Calculations on an ordered monolayer of the carboxylic acid C13H23F3O2 (R-COOH → RCOO* + ½ H2, R = 12,12,12-trifluorododecyl) on bare Ir(111) (3.14 molecules per nm², 1 per cell) with rev-vdW-DF2 (remark: not checked against measurements; a thicker slab probably binds a little more strongly) yield a grafting energy per molecule from the vapour onto the ungrafted surface (favourable when negative) of -1.72 eV and an area-normalised energy of reaction between the uncoated substrate and the vapour (negative when exothermic) of -5.4 eV/nm². With RPBE ΔSCF on r²SCAN+rVV10 geometries, we obtain for an F atom (bonded to C; one of 2 alike) of intact adsorbed CF3 on clean (001) face of TiSi2 in the C54 structure (surface concentration Γ = 0.64 nm⁻²) (remark: not checked against measurements; the thin slab distorts; the surface is metastable, as it has a lower form) a ΔBE(F 1s) vs. F bonded to H in HF(g) (adsorbate-free surface work function Φ added) of -2.73 eV. Calculations on gaseous ScEt2(NH2) (name: amidodiethylscandium) with B2GP-PLYP-D3(BJ)//ωB97X-D3(BJ) (remark: not checked against measurements) yield an IP_vert of 7.88 eV, an adiabatic ionization energy (AIE) of 7.20 eV, an EA (adiabatic, to the rearranged anion) of 0.29 eV and a vertical detachment energy (VDE) of the structurally rearranged anion of 0.63 eV. With r²SCAN+rVV10, we obtain for a C atom (bonded to 3 H and C; one of 8 alike) of intact adsorbed Hf(OiPr)4 on hydroxylated m-HfO2(-111) slab with 2.3 singly coordinated and 2.3 bridge-bonded OH groups per nm² of surface (surface concentration Γ = 0.57 nm⁻²) a C–H bond length of 1.09 Å, a C–C bond length of 1.52 Å and a z coordinate relative to the highest non-hydrogen atom of the slab without adsorbate of 1.9 Å.